Calculated properties

| formula | system | theory | remark | result |
|---|---|---|---|---|
| wet chemical oxidation of the Ga-P bond in GaP (cluster model GaCl$_{2}$(H$_{2}$O)-PH$_{2}$) by aqueous H$_{2}$O$_{2}$ | microsolvated by 3 additional H2O, c(etchant) = 1 mol/L, oxidation in multiple steps | PBE0-D3(BJ)/SMD//B3LYP-D4 | this method missed its lab check; the change with temperature is unreliable; B3LYP-D4 and ωB97M-V disagree, so the saddle may be misplaced; the metal has fewer neighbors than in many solids, so may react far more easily than its film; the metal may hold too few waters; ωB97M-V's barriers on metals are below measured ones | log10 of the per-bond transition state theory rate in s⁻¹ at 80 °C in 1 M etchant -0.6 |
| splitting of chemisorbed or physisorbed Al(CH$_{3}$)$_{3}$I into Al(CH$_{3}$)$_{2}$I* + CH$_{3}$* on aluminum-terminated θ-CuAl$_{2}$(001) | - | r2SCAN+rVV10//rev-vdW-DF2 | this method puts whole depositions too far uphill | ΔE$_{rxn}$ (species adsorbed separately) -0.52 eV |
| non-crystalline In–Ga–Zn oxide with [In]:[Ga]:[Zn] = 2:1:2 | Zn atom (bonded to 4 O; 3.95 Å from the defect) at interstitial H (charge +1; as a hydroxyl; nearest metals Zn at 2.5 Å, Zn at 2.6 Å, In at 2.8 Å, Zn at 2.9 Å and Zn at 3.0 Å) | HSE06 on r2SCAN geometries | such values missed their lab check; a learned potential made the glass | zinc-67 quadrupolar coupling C_Q 22.0 MHz |
| amorphous In-Ga-Zn oxide (In:Ga:Zn = 2:3:1) | O atom (neighbours Ga at 1.96 Å (which has 4 O), Ga at 2.00 Å (5 O), Zn at 2.01 Å (4 O), In at 2.31 Å (6 O); 2.58 Å from the defect) at interstitial H (charge 0; as H on metal; nearest metals Zn at 1.9 Å, Zn at 1.9 Å, In at 2.8 Å, In at 3.0 Å and Ga at 3.2 Å) | r²SCAN | a learned potential made the glass; this form is never the stable one in HSE06 | ¹⁷O isotropic hyperfine coupling constant -28.4 MHz; smallest-magnitude ¹⁷O A-tensor principal component -13.9 MHz; ¹⁷O hyperfine principal value (intermediate in magnitude) -14.2 MHz; ¹⁷O hyperfine coupling A$_{zz}$ (largest-magnitude principal value) -57.2 MHz |
| SiI$_{3}$N(CH$_{3}$)$_{2}$* dissociation to N(CH$_{3}$)$_{2}$* and SiI$_{3}$* on the silicon-terminated (021) surface of C49-phase TiSi$_{2}$ (a < c < b setting) | - | RPBE//rev-vdW-DF2 | only an estimate, as no saddle converged; the reactant is unbound in this method, so this means little | activation energy from the adsorbed reactant 1.37 eV |
| zinc- and zirconium-codoped wurtzite Al$_{0.75}$Sc$_{0.25}$N, with 8.33% and 8.33% of cation sites occupied, respectively | fully relaxed Al$_{28}$Sc$_{12}$Zr$_{4}$Zn$_{4}$N$_{48}$ supercell, one special quasi-random structure | GGA-PBEsol | - | static dielectric tensor component ε$_{11}$ = ε$_{22}$ at constant strain (3 ∥ c) 10.65; ε$_{33}$^S (static) 15.59 |
| initially bare m-ZrO$_{2}$($\bar{1}$11) after adsorption of 0.8 HCl/nm² | reaction HCl(g) → HCl(surface, split or whole), periodic surface cell, 1.33 nm² in area | HSE06//r2SCAN+rVV10 | not checked against measurements | mean energy change of the reaction on going from zero to this coverage -1.78 eV |
| gas-phase ion-pair formation e⁻ + InMe2(tBu) → InMe2⁻ + tBu⁺ + e⁻ | - | B2GP-PLYP-D3(BJ)//ωB97X-D3(BJ) | not checked against measurements | thermochemical reaction threshold ΔE(0 K) 7.68 eV |